First-principles data

Within HSE06 on r2SCAN+rVV10 geometries, Nd-substituted GaN in the zinc blende structure, with a Nd cation site fraction of 8.33% (cell and ions relaxed to zero stress, single Ga44Nd4N48 SQS cell) (remark: this method missed its lab check; 4f levels left out) is found to have a theoretical band gap (counting any defect levels) of 2.95 eV.
An O atom (bonded to 1 In and 2 Ga; 3.63 Å from the defect) (the lower in coupling of 2 such) at an O vacancy holding two H (charge 0; as two H on metals; the missing O was bonded to 1 Ga and 3 Zn; nearest metals Zn at 1.7 Å, Zn at 1.9 Å, Zn at 1.9 Å, Ga at 2.4 Å and In at 3.5 Å) in a-InGaZnO (In:Ga:Zn = 1:2:1) was studied in LAK on r2SCAN geometries (remark: such values missed their lab check; a learned potential made the glass; includes a lasting rearrangement of the glass), where its ¹⁷O quadrupole coupling C_Q (eQV_zz/h) equals 5.69 MHz.
Within B2GP-PLYP-D3(BJ)//ωB97X-D3(BJ), gaseous Ni(MeCp)F (name: fluoro(methylcyclopentadienyl)nickel) (remark: the singlet is spin-contaminated, so the true gap is probably about twice this) is found to have a singlet energy relative to the triplet (without ZPE) of 0.55 eV.
Within PBEsol, monoclinic (P21/c) Hf0.5Zr0.5O2 with La on 6.25% of the cation sites, compensating vacancies on 1.56% of the O sites and uncompensated vacancies on 3.12% of the O sites (stress-free, one quasi-random Hf15Zr15La2O61 cell) (remark: not checked against measurements; the gap is narrow, which makes responses unsure) is found to have an orientationally averaged static dielectric constant, clamped cell of 21.2, a tr(ε∞)/3 of 6.10, a smallest eigenvalue of the static εr tensor at zero strain change of 17.3, an intermediate principal clamped static permittivity ε^S of 21.8 and a largest eigenvalue of the static dielectric tensor at fixed strain of 24.6.
An indium monovacancy (VIn) in monoclinic InGaZnO4 (P2/m, No. 10) (cation-ordered structure, In site coordinated by 6 O, average distance 2.19 Å, total magnetic moment 2 μB for q = -1 and 1 μB for q = -2) was studied in HSE06 + one-dimensional multiphonon theory (remark: one charge is never the lowest (negative U); the carrier changes its orbital on the way; from an extrapolated curve; such values missed their lab check badly, and real capture can be far faster), where its direct multiphonon electron capture cross-section at 300 K, charge state -1 equals 1.9e-18 cm², its direct multiphonon electron capture cross-section at 150 K, charge state -1 equals 3.9e-19 cm², its direct multiphonon electron capture cross-section at 450 K, charge state -1 equals 4e-18 cm², its electron capture coefficient Cn at 300 K by direct multiphonon capture, initial charge state -1 equals 4.4e-11 cm³/s and its Ea of the electron capture cross section around 300 K, defect initially in charge state -1 equals 0.05 eV.
Within rev-vdW-DF2, an adlayer of TiCp on Al-terminated γ-TiAl(110) (1.37 nm² cell) is found to have a φ (coverage 3.7 nm⁻²) of 3.80 eV, a q_Bader per adsorbate (average, 3.7 nm⁻²) of 0.33 e, a φ (coverage 4.4 nm⁻²) of 3.91 eV and a q_Bader per adsorbate (average, 4.4 nm⁻²) of 0.30 e.
Within rev-vdW-DF2, the step in which adsorbed NH2 and adsorbed O react to give adsorbed NH and adsorbed OH on Rh(211) (remark: this method missed its lab check) is found to have a ΔE‡ from the separately adsorbed reactants of 1.10 eV.
Within r2SCAN+rVV10//rev-vdW-DF2, C2H2 on the Hf/N-terminated (100) surface of HfN (remark: the same calculation in rev-vdW-DF2 missed its lab check; the program warned about an electronic state) is found to have a binding energy to the surface (negative if bound) of -2.25 eV and a reaction energy of formation from gaseous CH4 and gaseous H2 of 2.66 eV.
Within HSE06-D3//r2SCAN+rVV10, MeNH2 adsorbed on Si(111), with one H on each top Si atom (associative (non-dissociative) adsorption at 0.87 nm⁻²) (remark: not checked against measurements) is found to have a ΔE_ads (negative means binding) of -0.24 eV.
Within rev-vdW-DF2, F in place of one Cu atom 1.8 Å below the Cu(100) surface (remark: metastable, as the impurity lies over 1 eV lower away from the site) is found to have a Δz of F from the topmost clean-surface atoms (positive outward) of -2.16 Å, a shift of F from its lattice site of 0.41 Å, a shortest d(F–Cu) of 2.32 Å, a Bader charge on F of -0.73 e and a Δr_max (host atoms) of 0.06 Å.
Within ωB97M-V without VV10//ωB97X-D3(BJ), gaseous GaH2(NMe3) (name: dihydrido(trimethylamine)gallium) is found to have a permanent dipole moment of 4.70 D.
hexagonal YPdIn (P-62m, No. 189) (r2SCAN-relaxed structure) was studied in r2SCAN with spin–orbit coupling + Boltzmann transport with a constant mean free path (remark: the same calculation in r2SCAN missed its lab check; may not be converged; so anisotropic that a polycrystal's value can lie far from the mean), where its apparent carrier conc. n_Hall at 295 K (from magnitude of avg. RH) equals 2.33 ×10²² cm⁻³ and its ratio of Hall mobility to mean free path (in nm) at 295 K equals 1.60 cm² V⁻¹ s⁻¹.
Within r2SCAN+rVV10, trifluoroacetylacetone (enol) adsorbed on bare W(110) (associative (non-dissociative) adsorption at 0.88 nm⁻²) (remark: this method missed its lab check) is found to have a ΔE_ads (negative means binding) of -3.37 eV.
Within r2SCAN+rVV10, wurtzite AlN with Zn on 8.33% of the cation sites and Si on 8.33% of the cation sites (stress-free, one quasi-random Al40Zn4Si4N48 cell) is found to have a mean in-plane Born effective charge of N (plane normal to c) of -2.53 e and an average Born effective charge of N, ∥ c of -2.69 e.
Copper at the titanium position (CuTi) in tetragonal Ti2CN (I4_1/amd, No. 141) (alloy with an ordered atomic arrangement) was studied in PBEsol on r2SCAN geometries (remark: not checked against measurements), where its solution energy of Cu relative to bulk Cu and bulk Ti equals 5.53 eV.
Within HSE06, wurtzite Al0.75Sc0.25N with Mg on 12.5% of the cation sites and compensating vacancies on 4.17% of the N sites (stress-free, one quasi-random Al30Sc12Mg6N46 cell, single domain) (remark: not checked against measurements) is found to have an elastic constant C11 of 271 GPa, an elastic constant C12 of 132 GPa, an elastic constant C13 of 113 GPa, an elastic constant C33 of 182 GPa and an elastic constant C44 of 91 GPa.